Calculated properties

1. zinc-blende GaN (F-43m), (110) surface, 8.0 Å film: DFT-PBEsol valence band maximum below the vacuum level 5.8 eV [measured: GaN (P63mc): ionisation energy 7.5 eV (p-type; sum of electron affinity and band gap)]
2. ordered Sn0.5Si0.5O2 (I41/amd), (110) surface, 9.3 Å film: DFT (LDA) valence band maximum below the vacuum level 8.3 eV
3. orthorhombic GeN2Zn, (100) surface, 11.0 Å film: PBE+D3 valence band maximum below the vacuum level 5.3 eV
4. RhB (P63/mmc), (10-10) surface, 11.6 Å film: DFT-PBEsol surface energy per unit area 2.7 J/m^2
5. Ta2O5 (Pmmn), (010) surface, 19.7 Å film: HSEsol calculated band gap 2.4 eV [measured: bulk Ta2O5 (phase not stated): band gap 4.2 eV (300 K)]
6. Bi3SbS3Te3 (Pm), sheet, 1 layer: PBE+D3 (remark: doubtful) valence band maximum below the vacuum level 5.5 eV
7. AlO3V (R-3): DFT-PBEsol lattice constant a 4.842 angstrom, c 13.64 angstrom, mass density 4.531 g/cm3, mean nearest-neighbour distance 1.881 angstrom, shortest interatomic distance 1.856 angstrom
8. CoIP (Pca21), two-dimensional crystal, 1 layer: rev-vdW-DF2 DOS within ~0.2 eV of E_F 0.593 states/eV per atom
9. C3Hf2Zr (P-3m1), W dopant on a Zr site, 1 in 4: DFT (LDA) (remark: doubtful: it includes the strain energy of another functional's geometry) ΔE_sub 1.5 eV
10. PtSnTe4 (Imma): DFT-r2SCAN DOS within ~0.4 eV of E_F 0.372 states/eV per atom
11. trigonal Se (P3121), substitutional As dopant, 1 in 27: r2SCAN+D3(BJ) ΔE_sub 0.5 eV
12. Cl5Cs2ISn (I4mm): PET-OMat-S (machine-learned potential) K_0 8 GPa
13. 2H-S2Sn: PBE+D3(BJ) volume 22 Å3/atom
14. CoNi4Si10 (Immm), In dopant on a Si site (next to 2 Co, 2 Ni and 6 Si), 10% In: DFT-PBEsol (remark: doubtful: the average over energy may be far from the value at the Fermi level itself, and can even change the other way) DOS within ~0.4 eV of E_F 0.235 states/eV per atom
15. Co2FeSe4 (C2/m), (001) surface, 10.7 Å film: DFT-PBE DOS within ~0.2 eV of E_F 0.893 states/eV per atom, spin polarisation of the electronic states near the Fermi level -19.15 %, largest local spin magnetic moment μ_spin 1.534 Bohr magnetons
16. spinel MoNa2O4, neutral vacancy on the Na sublattice, 28-atom cell, from the pure elements: DFT-r2SCAN defect formation enthalpy ΔH_f 5.6 eV
17. ordered InBr0.25Cl0.25I0.5 (Cm): PET-OMat-S (machine-learned potential) enthalpy of formation -0.7 eV/atom
18. PtSeTe (P3m1), neutral vacancy on the Pt sublattice, 27-atom cell: DFT-PBE DOS within ~0.4 eV of E_F 0.387 states/eV per atom
19. C2CrN2W3 (Fmm2), neutral vacancy on the W sublattice (next to 4 C and 2 N), under -2.4% of biaxial strain in the (001) plane (on the ordered crystal's own axes), 24-atom cell: DFT-PBEsol mean outward displacement of first-shell atoms from the defect site 0.010 angstrom, largest atomic shift in the host crystal 0.101 angstrom
20. α-GeSe (Pnma), sheet, 4 layers: rev-vdW-DF2 mean nearest-neighbour distance 2.568 angstrom, geometric thickness (center to center of the outermost atoms) 19.16 angstrom, mean layer spacing 5.520 angstrom
21. HfMoP (P-62m): DFT-PBEsol volume 15 Å3/atom
22. CN2V2Zr (P3m1), (11-20) surface, 7.6 Å film: DFT-r2SCAN DOS within ~0.2 eV of E_F 0.441 states/eV per atom
23. AsSb2Sc3Se3Te6, two-dimensional crystal: DFT-PBE (remark: doubtful) valence band maximum below the vacuum level 5.8 eV
24. ordered Zr0.5Ti0.5GeSi (C2), (100) surface, 6.6 Å film: DFT-PBE mean nearest-neighbour distance 2.596 angstrom, slab thickness between the outermost nuclei 4.762 angstrom, shortest interatomic distance 2.491 angstrom
25. ordered Zr0.5Ti0.5SeTe, neutral vacancy on the Te sublattice (next to 2 Ti and 1 Zr) in a sheet, 36-atom cell: DFT-r2SCAN (remark: doubtful) work function Φ 5.0 eV
26. ordered Hf0.5Zr0.5PI0.5Cl0.5, two-dimensional crystal: DFT-PBEsol enthalpy of formation -1.0 eV/atom
27. Se2Ta, Bi dopant on a Se site in a sheet, 1 in 24: DFT-r2SCAN (remark: doubtful) work function Φ 5.5 eV
28. AlGa4InN6 (P3m1), neutral vacancy on the Ga sublattice (site 4 of 4), 36-atom cell: DFT-PBE (remark: doubtful: the moment doesn't fit the electron count, so bands are partly filled on this k-mesh) total magnetization of the cell 2.75 Bohr magnetons, largest local spin magnetic moment μ_spin 0.278 Bohr magnetons
29. bismuthinite (Bi2S3) (Pnma), sheet, 1 layer: PBE+D3(BJ) electron affinity (EA) 4.4 eV
30. MoSiC2 (P3m1), Cr substituting for Mo (site 2 of 2), 1 in 8: DFT-PBE (remark: doubtful) largest local spin magnetic moment μ_spin 1.201 Bohr magnetons
31. 1T-SnSe2 (P-3m1), sheet, 1 layer: MACE-MPA-0+D3(BJ) (machine-learned potential) energy of cleavage 0.4 J/m^2
32. Bi2In2Ni3 (C2/m), (001) surface, 10.2 Å film: DFT-r2SCAN mean nearest-neighbour distance 2.587 angstrom, slab thickness between the outermost nuclei 8.062 angstrom, shortest interatomic distance 2.556 angstrom